First-principles data

- InGaZnO4 (amorphous), O atom (bonded to 2 Ga and 1 Zn at 1.86 to 2.01 Å), defect-free, quenched sample 8: LAK on r2SCAN geometries (remark: such values missed their lab check; a learned potential made the glass) ¹⁷O C_Q 3.73 MHz
- amorphous In-Ga-Zn oxide (In:Ga:Zn = 1:3:6), O atom (bonded to 2 In and 2 Zn; 2.76 Å from the defect) at an O vacancy (charge +2; the missing O was bonded to 1 In and 2 Zn; nearest metals In at 2.3 Å, Zn at 2.6 Å, Zn at 2.9 Å, Zn at 2.9 Å and Zn at 3.1 Å): LAK on r2SCAN geometries (remark: such values missed their lab check; a learned potential made the glass) ¹⁷O C_Q -4.20 MHz
- amorphous InGaZnO_x (In/Ga/Zn molar ratio 2/3/1), O atom (bonded to 1 In, 1 Ga and 1 Zn; to 1 In, 1 Ga and 2 Zn without the defect; 2.38 Å from the defect) at interstitial H (charge -1; as H on metal; nearest metals Ga at 1.5 Å, Ga at 1.9 Å, Ga at 3.1 Å, Ga at 3.6 Å and In at 3.8 Å): LAK on r2SCAN geometries (remark: such values missed their lab check; a learned potential made the glass; usually not the lowest form at this charge; includes a lasting rearrangement of the glass) ¹⁷O C_Q 5.84 MHz
- amorphous InGaZnO_x (In/Ga/Zn molar ratio 1/3/2), O atom (bonded to 2 Ga and 2 Zn at 1.87 to 2.42 Å), defect-free, quenched sample 5: LAK on r2SCAN geometries (remark: such values missed their lab check; a learned potential made the glass) ¹⁷O C_Q 3.08 MHz
- amorphous InGaZnO_x (In/Ga/Zn molar ratio 3/1/2), O atom (bonded to 2 In, 1 Ga and 1 Zn; 4.00 Å from the defect) at interstitial H (charge +1; as a hydroxyl; nearest metals In at 2.6 Å, In at 2.7 Å, In at 2.7 Å, Zn at 2.9 Å and Ga at 3.0 Å): r2SCAN (remark: such values missed their lab check; a learned potential made the glass; the structure isn't a minimum in HSE06) ¹⁷O C_Q -2.02 MHz, EFG tensor asymmetry 0.59
- amorphous InGaZnO_x (In/Ga/Zn molar ratio 10/1/1), O atom (bonded to 4 In; 3.33 Å from the defect) at an O vacancy (charge +2; the missing O was bonded to 3 In; nearest metals In at 2.1 Å, In at 2.3 Å, In at 2.5 Å, In at 2.9 Å and In at 3.4 Å): LAK on r2SCAN geometries (remark: such values missed their lab check; a learned potential made the glass) ¹⁷O C_Q 3.02 MHz
- amorphous In-Ga-Zn oxide (In:Ga:Zn = 3:1:1), O atom (bonded to 2 In, 1 Ga and 1 Zn; 4.00 Å from the defect) at interstitial H (charge -1; as a hydroxyl; nearest metals In at 2.4 Å, In at 2.5 Å, In at 2.9 Å, Ga at 2.9 Å and Ga at 3.3 Å): r2SCAN (remark: such values missed their lab check; a learned potential made the glass; metals trap two of the electrons, and in HSE06 such forms are almost never as stable as charge +1) ¹⁷O C_Q 2.37 MHz, EFG tensor asymmetry 0.80
- a-Ga-Zn-O (cation ratio Ga:Zn = 1:2), O atom (bonded to 1 Ga and 3 Zn; 3.66 Å from the defect) at interstitial H (charge +1; as a hydroxyl; nearest metals Zn at 2.5 Å, Zn at 2.5 Å, Zn at 2.5 Å, Zn at 2.9 Å and Ga at 2.9 Å): LAK on r2SCAN geometries (remark: such values missed their lab check; a learned potential made the glass) ¹⁷O C_Q 1.76 MHz
- a-In-Zn-O (cation ratio In:Zn = 5:1), O atom (bonded to 4 In; 3.05 Å from the defect) at an O vacancy holding two H (charge +2; as one H on metal and a hydroxyl; the missing O was bonded to 4 In and 1 Zn; nearest metals Zn at 2.0 Å, In at 2.3 Å, In at 2.6 Å, In at 2.7 Å and In at 2.8 Å): LAK on r2SCAN geometries (remark: such values missed their lab check; a learned potential made the glass) ¹⁷O C_Q -1.30 MHz
- amorphous InGaZnO_x (In/Ga/Zn molar ratio 4/1/1), O atom (bonded to 4 In; to 3 In without the defect; 2.42 Å from the defect) at interstitial H (charge -1; as H on metal; nearest metals In at 1.8 Å, In at 2.0 Å, In at 2.4 Å, In at 3.2 Å and In at 3.6 Å): HSE06 on r2SCAN geometries (remark: such values missed their lab check; a learned potential made the glass; the structure isn't a minimum in HSE06; usually not the lowest form at this charge; includes a lasting rearrangement of the glass) ¹⁷O C_Q 2.98 MHz
- amorphous InGaZnO_x (In/Ga/Zn molar ratio 5/1/3), O atom (bonded to 3 In and 1 Zn; 2.80 Å from the defect) at an O vacancy holding one H (charge +1; as H on metal; the missing O was bonded to 3 In and 1 Zn; nearest metals In at 2.0 Å, In at 2.2 Å, Zn at 2.2 Å, In at 2.7 Å and In at 3.5 Å): LAK on r2SCAN geometries (remark: such values missed their lab check; a learned potential made the glass; the sign means little, as η is near 1) ¹⁷O C_Q 1.20 MHz
- amorphous InGaZnO_x (In/Ga/Zn molar ratio 2/2/1), O atom (bonded to 2 In and 1 Ga at 1.90 to 2.11 Å), defect-free, quenched sample 4: r2SCAN (remark: such values missed their lab check; a learned potential made the glass) ¹⁷O C_Q 4.97 MHz, EFG tensor asymmetry 0.51
- amorphous InGaZnO_x (In/Ga/Zn molar ratio 2/1/1), O atom (bonded to 1 Ga and 2 Zn; to 1 Ga and 3 Zn without the defect; 3.82 Å from the defect) at interstitial H (charge +1; as a hydroxyl; nearest metals Zn at 2.4 Å, Ga at 2.5 Å, In at 2.6 Å, In at 2.7 Å and In at 2.7 Å): HSE06 on r2SCAN geometries (remark: such values missed their lab check; a learned potential made the glass) ¹⁷O C_Q 3.90 MHz
- amorphous InGaZnO_x (In/Ga/Zn molar ratio 1/1/4), O atom (bonded to 1 In and 3 Zn; 3.93 Å from the defect) at interstitial H (charge -1; as H on metal; nearest metals Zn at 1.6 Å, Zn at 2.0 Å, Zn at 2.5 Å, Zn at 2.7 Å and Zn at 3.1 Å): HSE06 on r2SCAN geometries (remark: such values missed their lab check; a learned potential made the glass; usually not the lowest form at this charge) ¹⁷O C_Q 2.29 MHz
- amorphous InGaZnO_x (In/Ga/Zn molar ratio 1/4/1), O atom (bonded to 1 In and 2 Ga at 1.86 to 2.09 Å), defect-free, quenched sample 2: HSE06 on r2SCAN geometries (remark: such values missed their lab check; a learned potential made the glass) ¹⁷O C_Q 5.28 MHz
- amorphous Ga-Zn oxide (Ga:Zn = 1:1), O atom (bonded to 4 Zn at 1.94 to 2.11 Å), defect-free, quenched sample 2: LAK on r2SCAN geometries (remark: such values missed their lab check; a learned potential made the glass) ¹⁷O C_Q -2.68 MHz
- a-Ga-Zn-O (cation ratio Ga:Zn = 5:1), O atom (bonded to 3 Ga; 2.69 Å from the defect) at interstitial H (charge -1; as a hydroxyl; nearest metals Ga at 2.6 Å, Zn at 2.7 Å, Ga at 3.1 Å, Ga at 3.2 Å and Ga at 3.3 Å): HSE06 on r2SCAN geometries (remark: such values missed their lab check; a learned potential made the glass; metals trap two of the electrons, and in HSE06 such forms are almost never as stable as charge +1; includes a lasting rearrangement of the glass) ¹⁷O C_Q 4.80 MHz
- amorphous In-Ga oxide (In:Ga = 1:1), O atom (bonded to 3 In and 1 Ga; to 2 In and 1 Ga without the defect; 2.51 Å from the defect) at an O vacancy holding two H (charge 0; as two H on metals; the missing O was bonded to 1 In and 2 Ga; nearest metals Ga at 1.9 Å, Ga at 2.0 Å, In at 2.2 Å, In at 3.2 Å and Ga at 3.2 Å): LAK on r2SCAN geometries (remark: such values missed their lab check; a learned potential made the glass) ¹⁷O C_Q 1.86 MHz